DFT results

Formula	Space group	System	Functional	Remark	Effective activation energy for diffusion via Mo vacancies along the b axis at 300 °C (formation + migration) [eV]	Apparent b-axis diffusion activation energy at 300 °C, Al antisite–vacancy complex mechanism, formation plus migration [eV]	Apparent b-axis diffusion activation energy at 300 °C, Mo antisite–vacancy complex mechanism, formation plus migration [eV]	Effective activation energy for divacancy-mediated diffusion along the b axis at 300 °C (formation + migration) [eV]	Effective activation energy for diffusion via Mo interstitials along the b axis at 300 °C (formation + migration) [eV]
Al$_8$Mo$_3$	C2/m, #12	0.2 at% Mo above stoichiometry, axes chosen so that β = 101°	PBEsol + dilute-defect thermodynamics	the same calculation in r2SCAN missed its lab check on diffusion in compounds; a lower path may exist	6.53	10.07	2.26	6.88	4.87